First-principles data

| Crystal | Space group | System | Theory | Remark | Result | measured |
|---|---|---|---|---|---|---|
| monoclinic TiSiO4 | No. 4 | substitutional N on the O site (N(O)) (site 3 of 4), N doping level: 4.17% | PBEsol | - | a 5.603 Å; cell parameter along the b axis 9.141 Å; cell length c 5.600 Å; average bond length at the dopant site (2 nearest neighbors) 1.787 Å; ΔV_atom/V_atom 0.595 % | - |
| Nb2OC | Imm2 | neutral O vacancy, 36-atom cell, from the pure elements | r2SCAN | - | defect formation enthalpy ΔH_f 5.8 eV | - |
| orthorhombic MoWGe2Si2 | No. 65 | substitutional Sb on the Ge site (Sb(Ge)), 1/12 substitution | PBE | - | substitution energy 1.5 eV | - |
| trigonal ordered Sn0.25Si0.75(11-20) | No. 156 | 10.0 Å film with H-terminated surfaces | HSEsol | - | E_vac − E_CBM 3.2 eV | - |
| monoclinic SnGeSi10 | No. 8 | neutral native Ge interstitial (Ge(i)), pure-element reservoirs, 36-atom supercell | PET-OMAD-S (machine-learned potential) | - | defect formation enthalpy ΔH_f 3.0 eV | - |
| Cu3Se2 | P-421m | (100) surface, 9.4 Å film | PBEsol | - | electron work function 5.5 eV | - |
| 4H-ZnS | P63mc | (11-20) surface, 3.8 Å film | PBEsol | - | E_vac − E_CBM 3.2 eV | ZnS (phase not stated): electron affinity 3.9 eV (300 K) |
| rhombohedral GeBi2Te4 | No. 166 | isolated sheet, 2L | rVV10 | - | E_vac − E_CBM 4.5 eV | - |
| monoclinic NiP2(001) | - | slab thickness = 12.1 Å | HSE06 | - | electron work function 5.0 eV | - |
| tetragonal Al4NiPtCo2(110) | No. 123 | slab thickness = 4.0 Å | PBEsol | - | average DOS within approximately ±0.2 eV of the Fermi level 0.980 states/eV per atom | - |
| cubic PbSnCa6O2 | No. 225 | - | revPBE | doubtful: it includes the strain energy of another functional's geometry | ΔH_mix relative to Ca3PbO (Pm-3m) and Ca3SnO (Pm-3m) 0.485 meV/atom | - |
| monoclinic Bi2Sb2Se3STe2 | No. 6 | - | PBE+D3(BJ) | doubtful | conduction-band effective mass 0.14 mₑ | - |
| tetragonal CuFe(110) | No. 123 | slab thickness = 8.7 Å | PBEsol | - | surface energy per unit area 2.2 J m⁻² | - |
| MgZn2O3 | P-3m1 | Al substituting for Mg, under +3% of biaxial strain in the (0001) plane ({111} on the underlying cubic axes), 1 in 4 | RPBE | doubtful: it includes the strain energy of another functional's geometry | substitution energy 1.1 eV | - |
| rhombohedral ordered Sn1.5Ge1.5N4 | No. 166 | neutral Li interstitial (Li(i)), pure-element reservoirs, 28-atom supercell | PBEsol | - | defect formation enthalpy ΔH_f 0.8 eV | - |
| zinc-blende AlAs | F-43m | (110) surface, 14.2 Å film | PBE+D3 | - | E_vac − E_CBM 4.5 eV | AlAs (zincblende, F-43m): electron affinity 3.5 eV (298 K) |
| FeB-type TiSi(010) | No. 62 | slab thickness = 3.6 Å | LDA | - | electron work function 4.5 eV | - |
| TaMoSe4 | P-3m1 | Cl substituting for Se (site 2 of 4), 1 in 24 | r²SCAN+D3(BJ) | - | a 3.369 Å; cell length c 25.86 Å; average bond length at the dopant site (3 nearest neighbors) 2.534 Å; ΔV_atom/V_atom -0.585 % | - |
| rock-salt MgS | - | - | PBE | - | ΔH_f -1.4 eV/atom | formation enthalpy -347 kJ/mol (298 K) |
| rhombohedral SnCaRb2Cl6 | No. 146 | - | PBE | - | a 7.780 Å; cell length c 18.81 Å | - |
| monoclinic ordered Zr0.5Hf0.5O2(001) | No. 13 | slab thickness = 7.9 Å | PBEsol | - | average nearest-neighbor distance 2.050 Å; slab thickness between the outermost nuclei 6.270 Å; shortest interatomic distance d_min 2.042 Å | - |
| monoclinic W2IrRuO10 | No. 8 | - | PBE | - | mean interatomic distance between iridium and its 6 nearest neighbouring atoms 1.989 Å; mean interatomic distance between ruthenium and its 6 nearest neighbouring atoms 1.975 Å | - |
| beta-quartz GeO2 | - | - | HSE06@PBE | - | computed E_g 4.9 eV | GeO2 (rutile, P42/mnm): band gap 4.6 eV |
| monoclinic Al2NiCo | No. 4 | - | r²SCAN+rVV10 | - | average DOS within approximately ±0.2 eV of the Fermi level 0.732 states/eV per atom | - |